DFT results

crystal & space group & theory & remark & formation energy [eV atom⁻¹] \\
\hline
GaTaF$_5$ & Immm & PET-MAD-S 1.6 (machine-learned potential) & doubtful: it includes the strain energy of another functional's geometry & -2.36 \\